monoclinic CaGeSi (P2/m) was studied in DFT-r2SCAN, where its ħω_p equals 1.85 eV, its square root of the mean-square Fermi velocity equals 4.23 ×10⁵ m/s, its ρλ equals 69.6 ×10⁻¹⁶ Ω m², its smallest principal plasma frequency equals 1.59 eV, its max. plasma freq. equals 2.24 eV and its product of resistivity and electron mean free path along the most favourable axis equals 56.4 ×10⁻¹⁶ Ω m².
hexagonal TiIrAl (P$\bar{6}$2m) was studied in DFT-r2SCAN, where its ħω_p equals 1.34 eV, its square root of the mean-square Fermi velocity equals 2.47 ×10⁵ m/s, its ρλ equals 72.1 ×10⁻¹⁶ Ω m², its smallest principal plasma frequency equals 1.04 eV, its max. plasma freq. equals 1.46 eV and its product of resistivity and electron mean free path along the most favourable axis equals 62.5 ×10⁻¹⁶ Ω m².
Within DFT-r2SCAN, Y4PdPt3 (Pm) is found to have a ħω_p of 3.70 eV, a square root of the mean-square Fermi velocity of 4.46 ×10⁵ m/s, a ρλ of 16.9 ×10⁻¹⁶ Ω m², a smallest principal plasma frequency of 3.02 eV, a max. plasma freq. of 4.12 eV and a product of resistivity and electron mean free path along the most favourable axis of 13.9 ×10⁻¹⁶ Ω m².
Within DFT-r2SCAN, orthorhombic VRu$_6$Si$_5$ (Cmmm) is found to have a ħω_p of 2.41 eV, a square root of the mean-square Fermi velocity of 5.17 ×10⁵ m/s, a ρλ of 47.0 ×10⁻¹⁶ Ω m², a smallest principal plasma frequency of 1.65 eV, a max. plasma freq. of 2.88 eV and a product of resistivity and electron mean free path along the most favourable axis of 36.5 ×10⁻¹⁶ Ω m².
Within DFT-r2SCAN, orthorhombic CaLaIrCu (Amm2) is found to have a ħω_p of 3.71 eV, a square root of the mean-square Fermi velocity of 4.88 ×10⁵ m/s, a ρλ of 18.1 ×10⁻¹⁶ Ω m², a smallest principal plasma frequency of 3.53 eV, a max. plasma freq. of 4.02 eV and a product of resistivity and electron mean free path along the most favourable axis of 16.4 ×10⁻¹⁶ Ω m².
orthorhombic VRh (Cmmm) was studied in DFT-r2SCAN, where its ħω_p equals 2.99 eV, its square root of the mean-square Fermi velocity equals 3.06 ×10⁵ m/s, its ρλ equals 18.3 ×10⁻¹⁶ Ω m², its smallest principal plasma frequency equals 1.98 eV, its max. plasma freq. equals 4.27 eV and its product of resistivity and electron mean free path along the most favourable axis equals 8.69 ×10⁻¹⁶ Ω m².
tetragonal LaPtIn$_5$ (P4/mmm) was studied in DFT-r2SCAN, where its ħω_p equals 5.21 eV, its square root of the mean-square Fermi velocity equals 7.85 ×10⁵ m/s, its ρλ equals 15.2 ×10⁻¹⁶ Ω m², its smallest principal plasma frequency equals 4.42 eV, its max. plasma freq. equals 5.56 eV and its product of resistivity and electron mean free path along the most favourable axis equals 13.6 ×10⁻¹⁶ Ω m².
tetragonal Sc$_2$RuRh (P4/mmm) was studied in DFT-r2SCAN, where its ħω_p equals 5.88 eV, its square root of the mean-square Fermi velocity equals 6.59 ×10⁵ m/s, its ρλ equals 10.1 ×10⁻¹⁶ Ω m², its smallest principal plasma frequency equals 5.81 eV, its max. plasma freq. equals 6.03 eV and its product of resistivity and electron mean free path along the most favourable axis equals 10.0 ×10⁻¹⁶ Ω m².
Within DFT-r2SCAN, tetragonal Mg$_2$Rh$_5$GeSi$_2$ (P4/mbm) is found to have a ħω_p of 3.34 eV, a square root of the mean-square Fermi velocity of 4.98 ×10⁵ m/s, a ρλ of 23.3 ×10⁻¹⁶ Ω m², a smallest principal plasma frequency of 2.18 eV, a max. plasma freq. of 4.90 eV and a product of resistivity and electron mean free path along the most favourable axis of 11.4 ×10⁻¹⁶ Ω m².
Within DFT-r2SCAN, ScNiRuGa (F-43m) is found to have a ħω_p of 2.86 eV, a square root of the mean-square Fermi velocity of 4.47 ×10⁵ m/s and a ρλ of 30.7 ×10⁻¹⁶ Ω m².
Within DFT-r2SCAN, Sc4PS3 (I4/mmm) is found to have a ħω_p of 5.05 eV, a square root of the mean-square Fermi velocity of 6.65 ×10⁵ m/s, a ρλ of 13.5 ×10⁻¹⁶ Ω m², a smallest principal plasma frequency of 3.20 eV, a max. plasma freq. of 5.75 eV and a product of resistivity and electron mean free path along the most favourable axis of 10.5 ×10⁻¹⁶ Ω m².
hexagonal AuGaGe (P6$_3$mc) was studied in DFT-r2SCAN, where its ħω_p equals 4.46 eV, its square root of the mean-square Fermi velocity equals 8.12 ×10⁵ m/s, its ρλ equals 20.6 ×10⁻¹⁶ Ω m², its smallest principal plasma frequency equals 3.28 eV, its max. plasma freq. equals 4.95 eV and its product of resistivity and electron mean free path along the most favourable axis equals 17.3 ×10⁻¹⁶ Ω m².
Within r2SCAN+rVV10, rhombohedral Ba$_3$La$_3$YTe$_8$ (R$\bar{3}$m) is found to have a ħω_p of 2.59 eV, a square root of the mean-square Fermi velocity of 5.50 ×10⁵ m/s, a ρλ of 40.5 ×10⁻¹⁶ Ω m², a smallest principal plasma frequency of 2.57 eV, a max. plasma freq. of 2.60 eV and a product of resistivity and electron mean free path along the most favourable axis of 40.2 ×10⁻¹⁶ Ω m².
Within DFT-r2SCAN, tetragonal CePdIn$_5$ (P4/mmm) is found to have a ħω_p of 4.23 eV, a square root of the mean-square Fermi velocity of 5.60 ×10⁵ m/s, a ρλ of 16.5 ×10⁻¹⁶ Ω m², a smallest principal plasma frequency of 3.34 eV, a max. plasma freq. of 4.61 eV and a product of resistivity and electron mean free path along the most favourable axis of 14.4 ×10⁻¹⁶ Ω m².
monoclinic YRuAl$_{11}$ (C2/m) was studied in DFT-r2SCAN, where its ħω_p equals 5.00 eV, its square root of the mean-square Fermi velocity equals 6.69 ×10⁵ m/s, its ρλ equals 14.3 ×10⁻¹⁶ Ω m², its smallest principal plasma frequency equals 3.98 eV, its max. plasma freq. equals 5.70 eV and its product of resistivity and electron mean free path along the most favourable axis equals 11.1 ×10⁻¹⁶ Ω m².
tetragonal Ni$_6$SnAs (P4/mmm) was studied in DFT-r2SCAN, where its ħω_p equals 2.91 eV, its square root of the mean-square Fermi velocity equals 2.79 ×10⁵ m/s, its ρλ equals 17.2 ×10⁻¹⁶ Ω m², its smallest principal plasma frequency equals 2.51 eV, its max. plasma freq. equals 3.09 eV and its product of resistivity and electron mean free path along the most favourable axis equals 15.4 ×10⁻¹⁶ Ω m².
Within DFT-r2SCAN, NdNiSb2 (P4/nmm) is found to have a ħω_p of 3.73 eV, a square root of the mean-square Fermi velocity of 4.69 ×10⁵ m/s, a ρλ of 18.4 ×10⁻¹⁶ Ω m², a smallest principal plasma frequency of 2.22 eV, a max. plasma freq. of 4.29 eV and a product of resistivity and electron mean free path along the most favourable axis of 14.4 ×10⁻¹⁶ Ω m².
Within DFT-r2SCAN, orthorhombic NiRhIr$_2$ (Pmm2) is found to have a ħω_p of 5.35 eV, a square root of the mean-square Fermi velocity of 3.91 ×10⁵ m/s, a ρλ of 7.60 ×10⁻¹⁶ Ω m², a smallest principal plasma frequency of 4.47 eV, a max. plasma freq. of 5.84 eV and a product of resistivity and electron mean free path along the most favourable axis of 6.76 ×10⁻¹⁶ Ω m².
tetragonal Co$_2$RhPd (P4/mmm) was studied in DFT-r2SCAN, where its ħω_p equals 6.61 eV, its square root of the mean-square Fermi velocity equals 5.46 ×10⁵ m/s, its ρλ equals 7.49 ×10⁻¹⁶ Ω m², its smallest principal plasma frequency equals 6.12 eV, its max. plasma freq. equals 6.84 eV and its product of resistivity and electron mean free path along the most favourable axis equals 6.46 ×10⁻¹⁶ Ω m².
Within DFT-r2SCAN, rhombohedral In$_6$Bi (R$\bar{3}$) is found to have a ħω_p of 7.95 eV, a square root of the mean-square Fermi velocity of 12.3 ×10⁵ m/s, a ρλ of 10.0 ×10⁻¹⁶ Ω m², a smallest principal plasma frequency of 7.92 eV, a max. plasma freq. of 7.99 eV and a product of resistivity and electron mean free path along the most favourable axis of 9.78 ×10⁻¹⁶ Ω m².
hexagonal SrAu$_3$Ga (P6$_3$/mmc) was studied in DFT-r2SCAN, where its ħω_p equals 4.64 eV, its square root of the mean-square Fermi velocity equals 7.55 ×10⁵ m/s, its ρλ equals 19.3 ×10⁻¹⁶ Ω m², its smallest principal plasma frequency equals 4.59 eV, its max. plasma freq. equals 4.75 eV and its product of resistivity and electron mean free path along the most favourable axis equals 16.9 ×10⁻¹⁶ Ω m².
rhombohedral SrCu$_2$In (R$\bar{3}$m) was studied in DFT-r2SCAN, where its ħω_p equals 5.58 eV, its square root of the mean-square Fermi velocity equals 7.35 ×10⁵ m/s, its ρλ equals 13.1 ×10⁻¹⁶ Ω m², its smallest principal plasma frequency equals 2.65 eV, its max. plasma freq. equals 6.57 eV and its product of resistivity and electron mean free path along the most favourable axis equals 9.94 ×10⁻¹⁶ Ω m².
La2MnPd3P4 (P-4m2) was studied in DFT-r2SCAN, where its ħω_p equals 2.55 eV, its square root of the mean-square Fermi velocity equals 3.76 ×10⁵ m/s, its ρλ equals 32.7 ×10⁻¹⁶ Ω m², its smallest principal plasma frequency equals 1.79 eV, its max. plasma freq. equals 2.85 eV and its product of resistivity and electron mean free path along the most favourable axis equals 27.8 ×10⁻¹⁶ Ω m².
Within DFT-r2SCAN, rhombohedral Sc$_4$Ni$_3$Au (R$\bar{3}$m) is found to have a ħω_p of 5.53 eV, a square root of the mean-square Fermi velocity of 5.45 ×10⁵ m/s, a ρλ of 9.17 ×10⁻¹⁶ Ω m², a smallest principal plasma frequency of 5.48 eV, a max. plasma freq. of 5.56 eV and a product of resistivity and electron mean free path along the most favourable axis of 9.06 ×10⁻¹⁶ Ω m².